## bare Rh(111) surface, surface Rh atom (bonded to H and 9 Rh, and to C and Pt of the adsorbate; 0.1 Å above the adsorbate-free surface's top heavy atom) beside intact adsorbed Pt(MeCp)Me3, coverage 1.01 per nm²
r²SCAN on r²SCAN+rVV10 geometries results
remark: partly dissociated, with a bond stretched by over 18%
ground-state QTAIM charge of Rh: 0.07 e
final-state Bader charge of Rh, including the core-hole charge: -0.05 e